Calculated properties

monoclinic Sc2Zr7N10 (No. 12); r²SCAN; bulk modulus: 227 GPa
monoclinic La2CoVO6 (No. 14); r²SCAN; bulk modulus: 158 GPa